Simulation summary

Calculations on an O atom (bonded to 1 In and 2 Ga; 3.23 Å from the defect) at an O vacancy (charge 0; the missing O was bonded to 2 In and 2 Zn; nearest metals In at 1.8 Å, In at 1.9 Å, Zn at 2.0 Å, Zn at 2.6 Å and Ga at 3.7 Å) in amorphous In-Ga-Zn oxide (In:Ga:Zn = 5:1:6) with LAK on r2SCAN geometries (remark: such values missed their lab check; a learned potential made the glass) yield a quadrupole coupling C_Q of ¹⁷O of 3.74 MHz.
With r2SCAN+rVV10, we obtain for polar orthorhombic (Pca21) HfO2 with Ca on 6.25% of the cation sites and compensating vacancies on 3.12% of the O sites ((001) film at -2% biaxial strain, one quasi-random Hf30Ca2O62 cell, uniform polarization reversal through the tetragonal structure) a mean travel of the anions relative to the cations of 0.490 Å and an effective charge of an anion over its travel of -2.03 e.
Calculations on an O atom (bonded to 2 In and 1 Ga; 3.27 Å from the defect) at an O vacancy holding one H (charge +1; as H on metal; the missing O was bonded to 2 In and 2 Ga; nearest metals Ga at 1.8 Å, Ga at 2.1 Å, In at 2.5 Å, In at 2.6 Å and In at 3.6 Å) in a-InGaZnO (In:Ga:Zn = 3:2:1) with r²SCAN (remark: such values missed their lab check; a learned potential made the glass) yield a quadrupole coupling C_Q of ¹⁷O of -3.83 MHz and a field-gradient asymmetry η of 0.68.
Calculations on an In atom (neighbours O at 2.09, 2.09, 2.15, 2.17 and 2.19 Å; H at 1.92 Å; nearest metal In at 3.02 Å; 1.92 Å from the defect) at interstitial H (charge -1; as H on metal; nearest metals In at 1.9 Å, In at 1.9 Å, In at 2.4 Å, In at 3.1 Å and In at 3.2 Å) in indium gallium oxide (amorphous, 3 In per 1 Ga) with r²SCAN (remark: not checked against measurements; a learned potential made the glass; usually not the lowest form at this charge; without the cell's charged background, about 0.2 eV higher per unit of positive charge; with the core hole its sign may differ) yield an initial-state In 1s binding-energy shift (relative to its element's mean in the defect-free film) of -0.56 eV and an initial-state In 1s binding-energy shift (relative to the same atom without the defect) of -0.10 eV.
With r²SCAN, we obtain for cleavage through a sheet of Sc on Mo sites in the (100) plane of Mo (Im-3m) (2.52 Sc per nm² or 1 per 4 primitive cells of the plane, neutral cell, cut between atomic planes 1.58 Å apart) (remark: r2SCAN probably overstates the clean faces' magnetism) a largest atomic magnetic moment (at a rigid opening of 2.2 Å) of 0.83 μB and a largest atomic magnetic moment (rigidly separated, far apart) of 1.09 μB.
Calculations on a C atom (in C6H18N3Ti; bonded to 3 H and N; one of 6 alike) of the adsorbed product of the step O-H* + Ti(NMe2)4 → O-Ti(NMe2)3* + HNMe2 on AlN(10-10), with one OH on each top Al and one H on each top N (coverage 1.08 per nm²) with r2SCAN+rVV10 (remark: the surface is metastable, as it has a lower form; the product may have lower forms) yield a shortest bond length C-H of 1.09 Å, a longest bond length C-H of 1.10 Å, a bond length C-N of 1.45 Å and a height above the adsorbate-free surface's top heavy atom of 3.3 Å.
With r2SCAN+rVV10, we obtain for Ga-doped polar orthorhombic ZrO<sub>2</sub> (Pca2₁) with Ga on 12.5% of cation sites and charge-compensating vacancies on 3.12% of O sites (epitaxially strained to the (001) plane of the polar phase at +2% biaxial strain, in its own lowest-energy orientation, single Zr<sub>28</sub>Ga<sub>4</sub>O<sub>62</sub> SQS) (remark: the best-oriented polar phase is strongly distorted) a mean Bader charge of Ga of 2.00 e, a mean Bader charge of Zr of 2.68 e and a mean Bader charge of O of -1.34 e.
With PBE0-D3(BJ)/SMD//B3LYP-D4, we obtain for the water-phase oxidation of Si-Si in the silicon model cluster SiH(SiH<sub>3</sub>)(OH)-SiH<sub>3</sub> by peroxyacetic acid with HF (stepwise oxidation mechanism, with 3 additional explicit waters, etchant as a preformed complex at 1 M) (remark: this method missed its lab check) a Gibbs energy of the reactant complex relative to the separated reactants (25 °C) of 11.5 kJ/mol, a Gibbs energy of the first transition state relative to the separated reactants (Si-O forms and H transfer, 25 °C) of 55.3 kJ/mol, a Gibbs energy of the intermediate relative to the separated reactants (adduct, 25 °C) of 52.9 kJ/mol, a Gibbs energy of the second transition state relative to the separated reactants (Si-O forms, Si-Si breaks, O-O breaks and H transfer, 25 °C) of 71.4 kJ/mol and a Gibbs energy of the product complex relative to the separated reactants (25 °C) of -493.9 kJ/mol.